Simulation summary

Within r2SCAN on r2SCAN+rVV10 geometries, a free-standing (101) film of 6 cation layers cut from tetragonal (P42/nmc) Hf0.5Zr0.5O2 (indexed on a 3.6 × 3.6 × 5.2 Å cell, Hf and Zr in alternate planes, with 2 H2O taken up on each face, doped with 2 Y for Hf and 1 O vacancy per 45 Å² cell, dopants in the outermost cation layer at the face with the higher vacuum level before doping) (remark: the same calculation in r2SCAN+rVV10 missed its lab check) is found to have an Y segregation energy relative to the slab centre (negative if favourable) of -0.403 eV per Y.

Within r2SCAN+rVV10, a free-standing (111) film of 6 cation layers cut from monoclinic (P21/c) ZrO2 (bare, doped with 2 Y for Zr and 1 O vacancy per 49 Å² cell, dopants in the second cation layer) (remark: this method missed its lab check) is found to have an Y segregation energy relative to the slab centre (negative if favourable) of -0.559 eV per Y.